Calculated properties

| Compound | Space group | experimental value | Method | Enthalpy of formation [eV/atom] |
|---|---|---|---|---|
| tetragonal CoGe₂Si₂ | P4bm, no. 100 | - | r²SCAN | 0.0 |
| orthorhombic TiNbGe₄ | F222, no. 22 | - | r2SCAN+rVV10 | -0.4 |
| V6CN | C2/c | - | r²SCAN | -0.6 |
| BCT-zinc monoxide | - | ZnO (zincite, P63mc): formation enthalpy = -348.28 kJ/mol (298 K) | HSE06 | -1.5 |
| tetragonal AgPb₃F₈ | P4/mbm, no. 127 | - | HSE06+D3 | -2.1 |
| SrCaSn2O6 | Pmc21 | - | r2SCAN+rVV10 | -2.6 |
| Rb4Fe16GeAsTe14 | Cm | - | r²SCAN | -0.3 |
| Hf2Re3Al | P63/mmc | - | r²SCAN | -0.5 |
| K3Cu3Mo2S7 | P21 | - | r²SCAN | -0.9 |
| orthorhombic CaCdPd₂Sn₄O₁₂ | Pmmm, no. 47 | - | r2SCAN+rVV10 | -1.8 |
| orthorhombic Ru₃SeS₅ | Pmn2₁, no. 31 | - | r²SCAN | -0.6 |
| orthorhombic SiSe (silicon monoselenide) | Cmcm, no. 63 | - | r2SCAN+rVV10 | -0.3 |